We ran r²SCAN molecular dynamics on the oxygen recoil atom in indium gallium zinc oxide (InGaZnO$_{4}$) (layered, Ga/Zn-ordered structure, axes b < a < c, bonded to 3 In and 1 Zn, 182-atom cell at 0 K, kicked along [-0.12 -1 0.98], 48° from pointing at a bonded neighbour, on a line that passes 0.6 Å from the Ga atom 4.5 Å ahead) (remark: may be off, as a trajectory didn't conserve energy well) and found that its farthest excursion of the struck atom (after a recoil of 15.7 eV) is 3.82 Å.
When the oxygen recoil atom in disilicon dinitride oxide (Si$_{2}$N$_{2}$O) (Si2N2O-type structure (a > b > c), 2 Si neighbours, 200 atoms, 0 K, knock-on launched ≈3° from [001], 79° off the nearest bonded-neighbour direction, 0.2 Å impact parameter with the O atom 4.8 Å ahead) is calculated with r²SCAN molecular dynamics (remark: may be off, as a trajectory didn't conserve energy well), the farthest excursion of the struck atom (after a recoil of 17.2 eV) is 4.89 Å.
We ran r²SCAN molecular dynamics on a recoiling Te atom in Sb2Te3 (tetradymite structure, bonded to 3 Sb, 140-atom cell at 0 K, at r2SCAN+rVV10's lattice, kicked along [0.93 -1 0.07 -0.01], 36° from pointing at a bonded neighbour, on a line that passes 1.8 Å from the Sb atom 2.4 Å ahead) and found that its farthest excursion of the struck atom (after a recoil of 6.91 eV) is 2.86 Å, its farthest excursion of the struck atom (after a recoil of 7.57 eV) is 3.09 Å and its farthest excursion of the struck atom (after a recoil of 8.29 eV) is 5.03 Å.
We ran r²SCAN molecular dynamics on the nitrogen recoil atom in trisilicon tetranitride (Si$_{3}$N$_{4}$) (β-Si$_{3}$N$_{4}$, PKA on a threefold axis and bonded to 3 Si, 182-atom supercell, 0 K, recoil direction ~3° from [10$\bar{1}$0], 6° from the direction to a bonded neighbor, impact parameter 0.2 Å with the Si atom 1.7 Å ahead) and found that its farthest excursion of the struck atom (after a recoil of 11.9 eV) is 0.56 Å, its farthest excursion of the struck atom (after a recoil of 14.3 eV) is 0.61 Å, its farthest excursion of the struck atom (after a recoil of 17.2 eV) is 0.70 Å, its farthest excursion of the struck atom (after a recoil of 20.6 eV) is 0.79 Å, its farthest excursion of the struck atom (after a recoil of 24.8 eV) is 0.92 Å and its farthest excursion of the struck atom (after a recoil of 29.7 eV) is 1.09 Å.